{"compound": "Ni7IrPt4", "space_group": "P-3m1", "method": "r²SCAN", "ρλ along the worst axis [×10⁻¹⁶ Ω m²]": 48.1}
{"compound": "La6GeP2Te3", "space_group": "C2/m", "method": "r2SCAN+rVV10", "wavelength of the dip in R(λ) [nm]": 670, "minimum reflectance of the dip [%]": 23}
{"compound": "Y4GeSe3", "space_group": "I4/mmm", "method": "r²SCAN", "lightness (L*)": 60, "CIELAB red-green coordinate a*": -1, "CIE 1976 b* coordinate": -1, "CIELAB chroma": 2}
{"compound": "BaCoSb2", "space_group": "Cmcm", "system": "Sb-121 Mossbauer data", "method": "r2SCAN+rVV10", "mean IS (vs. InSb) [mm/s]": -0.07}
{"compound": "CdThMo3O12", "space_group": "P63/m", "method": "HSE", "computed band gap [eV]": 5.21}
{"compound": "Ni2FeTi3(PO4)6", "space_group": "R3", "method": "r2SCAN+U shifted to the HSE06 gap", "computed absorption threshold measured from the band-gap energy [eV]": 0.03, "lowest photon energy with direct absorption coefficient α_dir ≥ 10 μm⁻¹ [eV]": 1.08, "absorption coefficient at 589 nm from direct transitions [per μm]": 0.00, "ideal solar cell efficiency for a 0.5 μm thick absorber with direct absorption only [%]": 10.3}
{"compound": "pentahydroborite (CaB2O(OH)6·2H2O)", "method": "r2SCAN+rVV10", "effective mass of electrons in the layer plane [m₀]": 0.56, "electron DOS effective mass [m₀]": 0.56, "300 K effective density of conduction-band states NC [per cm³]": 1e+19, "energy separation between the two lowest conduction bands [eV]": 1.90, "hole eff. mass [m₀]": 16, "in-plane hole mass [m₀]": 13}
{"compound": "BaPd2InSn", "space_group": "P4/nmm", "method": "r²SCAN", "average Bader charge of Ba [e]": 1.29, "average Bader charge of Pd [e]": -0.86, "average Bader charge of In [e]": 0.27, "average Bader charge of Sn [e]": 0.16}
{"compound": "Cs3LiCd2F9", "space_group": "P-3m1", "method": "r²SCAN", "closest Cd–F contact distance [angstrom]": 2.17, "closest Li–F contact distance [angstrom]": 2.18, "closest Cs–F contact distance [angstrom]": 3.07}
{"compound": "HfZrCu2Sn4", "space_group": "P4mm", "method": "r²SCAN", "closest Cu–Sn contact distance [angstrom]": 2.61, "nearest-neighbour spacing d(Sn–Sn) [angstrom]": 2.94, "closest Hf–Sn contact distance [angstrom]": 3.01, "closest Zr–Sn contact distance [angstrom]": 3.03}
{"compound": "In3HfF9", "space_group": "Cc", "method": "r²SCAN", "computed band gap [eV]": 2.46}
{"compound": "WRu3", "space_group": "I4/mmm", "method": "r²SCAN", "ΔHf [eV atom⁻¹]": 0.03}
{"compound": "CuZn2InSe4", "space_group": "I-42m", "method": "r²SCAN", "Cu 3d orbital occupancy per atom": 9.8, "mean energy of the filled copper 3d states measured from the valence band edge [eV]": -1.40, "Zn 3d orbital occupancy per atom": 10, "mean energy of the filled zinc 3d states measured from the valence band edge [eV]": -7.11, "In 5s orbital occupancy per atom": 1.0, "mean energy of the filled indium 5s states measured from the valence band edge [eV]": -6.72}
{"compound": "Hf4InAlN2", "space_group": "P-6m2", "method": "r²SCAN", "avg. Bader vol. (Hf) [Å3]": 14.6, "avg. Bader vol. (In) [Å3]": 25.3, "avg. Bader vol. (Al) [Å3]": 22.2, "avg. Bader vol. (N) [Å3]": 11.9}
{"compound": "CaBiFeO5", "space_group": "P21/c", "method": "r2SCAN+U", "band gap pressure coefficient [meV/GPa]": 29.4, "computed slope of Eg versus the natural logarithm of volume [eV]": -2.49, "computed direct-gap volume deformation potential aV [eV]": -2.46, "logarithmic volume derivative of the magnetic moment": 0.02, "bulk modulus under hydrostatic loading [GPa]": 84.5}
{"compound": "Sm2SeCl4", "space_group": "C2/c", "method": "r2SCAN+rVV10", "ΔHf [eV atom⁻¹]": -2.61}